{"formula": "GaNi6Ti", "sg": "No. 123", "xc": "r²SCAN", "number of electrons in occupied 4p states per Ga atom": 2.6, "mean energy of the filled gallium 4p states measured from the Fermi level [eV]": -4.38}
{"formula": "Cl3IPu2", "sg": "No. 12", "xc": "r2SCAN+U", "average Bader charge of Pu [e]": 1.54, "average Bader charge of I [e]": -0.73, "average Bader charge of Cl [e]": -0.78}
{"formula": "O6SbYYb2", "sg": "No. 14", "xc": "r²SCAN", "mean Yb Bader volume [Å^3]": 14.4, "mean Y Bader volume [Å^3]": 12.3, "mean Sb Bader volume [Å^3]": 9.4, "mean O Bader volume [Å^3]": 13.7}
{"formula": "IrLaSb2", "sg": "No. 65", "xc": "r2SCAN+rVV10", "stiffness coefficient c11 [GPa]": 195, "stiffness coefficient c12 [GPa]": 37.3, "stiffness coefficient c13 [GPa]": 30.8, "stiffness coefficient c22 [GPa]": 127, "stiffness coefficient c23 [GPa]": 97.7, "stiffness coefficient c33 [GPa]": 240}